* reaction Ir(MeCp)(cod)* → Ir(cyclo[C(CH2)CHCHCHCH])(cod)* + H* on Ir(111) precovered with 5.6 NH per nm², 1.61 nm² cell, cod: 1,5-cyclooctadiene: RPBE//rev-vdW-DF2 (remark: the layer has a lower arrangement that the search missed; the barrier may be too high, as the path starts above the reactants' lowest state; the search may have missed a lower arrangement of the layer; the reactant is unbound in this method, so this means little) activation barrier from the adsorbed reactant 1.41 eV
* reaction Ru(CH2CHCHCH2)(PhEt)* → Ru(CH2CHCHCH2)* + PhEt* on Ru(10-15) precovered with 1.2 PhEt per nm², 1.69 nm² cell, PhEt: ethylbenzene: optB88-vdW//rev-vdW-DF2 (remark: the same calculation in rev-vdW-DF2 missed its lab check on clean surfaces' barriers; an adsorbate's ring lies on the surface, and has nearly left its metal; the barrier may be too high, as the path starts above the reactants' lowest state; the saddle has no imaginary mode on a rigid slab) activation barrier from the adsorbed reactant 0.70 eV
* Rh(CH2CHCH2)(CO)2(ads) → Rh(CH2CHCH)(CO)2(ads) + H(ads) on Rh(211) at a CH2CHCH2 precoverage of 1.9 nm⁻², 1.07 nm² cell: rev-vdW-DF2 (remark: this method missed its lab check on clean surfaces' barriers; the layer rearranges into a higher form than its reference, and a lower one may exist) activation barrier from the adsorbed reactant 0.32 eV
* the reaction chd* → cyclo[CH2CHCHCHCHCH]* + H* on Mo(110) precovered with 1.1 PhMe per nm², 1.75 nm² cell, chd: 1,3-cyclohexadiene: optB88-vdW//rev-vdW-DF2 (remark: the same calculation in rev-vdW-DF2 missed its lab check on clean surfaces' barriers) activation barrier from the adsorbed reactant 0.24 eV